Compound; Case; Functional; Remark; Log10 of the uptake rate on Ru(0001) over that on Si3N4 (150 °C); Log10 of the uptake rate on Ru(0001) over that on Si3N4 (250 °C); Log10 of the uptake rate on Ru(0001) over that on Si3N4 (350 °C)
clean Ru(0001) vs. a-Si3N4 bearing 4.3 NH2/nm² and 4.3 NH/nm²; "initial uptake of bis(2,4-dimethylpentadienyl)ruthenium after the inhibitor (dimethylamino)trimethylsilane (100 Pa; a layer with a one-molecule gap in each cell wherever it stays), gas-phase precursor at a pressure of 10 Pa"; transition-state theory on optB88-vdW//r²SCAN+rVV10 (no better than guessing on published processes); "r2SCAN+rVV10 missed its lab check on sticking probabilities; first steps on ideal surfaces, not a film's selectivity; one patch of a glass that a learned potential made; the slab has a lower form; this approach missed its lab check on selectivity; uptake on Ru(0001) may be too high"; 10.4; 8.1; 6.8